| Formula | Space group | System | Functional | Remark | Result |
|---|---|---|---|---|---|
| tetragonal Fe<sub>8</sub>S<sub>4</sub>TeSe<sub>3</sub> | I4mm | - | PBEsol+DMFT | - | largest persistent d-electron local moment in the paramagnet 0.374 μ_B; largest instantaneous d-shell magnetic moment 1.849 μ_B; QP mass enhancement 1.569 |
| Sc2PBi | R-3m | (11-20) surface, 7.6 Å film | r2SCAN | - | work function 4.1 eV |
| monoclinic Li<sub>4</sub>Sr<sub>3</sub>Ge<sub>2</sub>N<sub>6</sub> | C2/m | carbon atom occupying a nitrogen lattice site (5-fold site), substitution level 1/18 | vdW-DF | doubtful: it includes the strain energy of another functional's geometry | energy of substitution 2.9 eV |
| Ba2Mn2CoNiP4 | C222 | - | MACE-MPA-0 (machine-learned potential) | - | B<sub>0</sub> 75 GPa |
| orthorhombic Pd<sub>6</sub>Cu<sub>5</sub>Ge(010) | Cmmm | film 6.3 angstroms in thickness | r2SCAN+D3(BJ)-ATM | - | work function 4.8 eV |
| hexagonal Sc<sub>3</sub>CuZn<sub>3</sub>Si<sub>2</sub>(10-10) | P-62m | film 22.1 angstroms in thickness | r2SCAN | - | work function 3.4 eV |
| monoclinic NbSe<sub>4</sub> | C2/c | zirconium atom occupying a niobium lattice site, substitution level 1/6 | MVS | doubtful: the cells may differ in a second way, such as a distortion that only some of them made, so their differences needn't come from the stated change | electronic DOS in a window of about ±0.4 eV centered on the Fermi energy 0.192 states/eV per atom |
| Ga2SeS | R3m | sheet, 3 layers | LDA | - | energy of cleavage 0.1 J m-2 |
| monoclinic InBiS<sub>2</sub>(010) | C2/m | film 3.7 angstroms in thickness | PBEsol | - | surface formation energy 0.3 J m-2 |
| cubic Mg<sub>2</sub>FeH<sub>6</sub> | Fm-3m | neutral iron vacancy, calculated in a cell of 36 atoms | r2SCAN | - | net μ<sub>spin</sub> per cell 2 μ_B; max. atomic spin moment m<sub>s</sub> 0.132 μ_B |
| trigonal CdZn<sub>7</sub>S<sub>7</sub>Se | P3m1 | phosphorus atom occupying a selenium lattice site, substitution level 1/4 | SOGGA | doubtful: the moment doesn't fit the electron count, so bands are partly filled on this k-mesh | calculated width of the largest electronic gap close to E<sub>F</sub> 0.471 eV; calculated gap between the highest occupied and lowest unoccupied levels 0.000 eV |
| tetragonal Zr<sub>4</sub>HF<sub>3</sub> | I-42m | - | r2SCAN | doubtful: the cell and its end members may not have kept one structure | ΔH<sub>mix</sub> relative to ZrH (P42/mmc) and ZrF (P42/mmc) -79.29 meV atom⁻¹ |
| hexagonal MgZnO<sub>2</sub> | P6<sub>3</sub>mc | neutral magnesium vacancy, vs. pure elements, 32 atoms/cell | SCAN | doubtful: it includes the strain energy of another functional's geometry | defect formation enthalpy ΔH<sub>f</sub> 8.7 eV |
| Hf2CN | P4/nmm | (100) surface, 8.0 Å film | r2SCAN | - | work function 3.1 eV |
| tetragonal TiAu<sub>2</sub>Al(110) | P4/mmm | film 4.3 angstroms in thickness | MS0 | - | net magnetic moment μ 0.3 μB per atom |
| tetragonal SrMnRhGe<sub>2</sub>(100) | I-4m2 | film 4.1 angstroms in thickness | r2SCAN | - | work function 3.3 eV |
| orthorhombic ZrSb | Cmcm | neutral zirconium vacancy (10-fold site), antimony-rich, 36 atoms/cell | LDA | doubtful: it includes the strain energy of another functional's geometry | defect formation enthalpy ΔH<sub>f</sub> 1.7 eV |
| monoclinic In<sub>2</sub>Ga<sub>2</sub>PAs<sub>3</sub> | Pm | magnesium atom occupying a gallium lattice site (next to 3 As and 1 P), 25% Mg doping | r2SCAN | - | calculated width of the largest electronic gap close to E<sub>F</sub> 0.687 eV; calculated gap between the highest occupied and lowest unoccupied levels 0.000 eV |
| 1T'-TaTe2 | C2/m | P substituting for Te (site 2 of 3), 1 in 18 | HSE06+D3(BJ) | doubtful: the cells may differ in a second way, such as a distortion that only some of them made, so their differences needn't come from the stated change | energy of substitution 0.8 eV |
| RbLi2F3 | I4/mmm | (100) surface, 3.9 Å film | HSE06 | - | calculated smallest valence-to-conduction band gap at the same k-point 7.457 eV |
| monoclinic In<sub>5</sub>N<sub>2</sub>PAs<sub>2</sub> | Cm | - | AM05 | - | electronic DOS in a window of about ±0.4 eV centered on the Fermi energy 0.045 states/eV per atom |
| monoclinic Ni<sub>2</sub>AlP(010) | P2<sub>1</sub>/c | film 10.9 angstroms in thickness | HISS | - | electronic DOS in a window of about ±0.2 eV centered on the Fermi energy 0.263 states/eV per atom |
| La2Se3 | P21/m | neutral La interstitial, 30-atom cell, Se-rich | r2SCAN | - | defect formation enthalpy ΔH<sub>f</sub> 5.1 eV |
| rhombohedral Ba<sub>3</sub>Y<sub>4</sub>O<sub>9</sub> | R3 | lead atom occupying an yttrium lattice site (site 2 of 4), substitution level 1/8 | HSE06 | doubtful | net μ<sub>spin</sub> per cell 1 μ_B |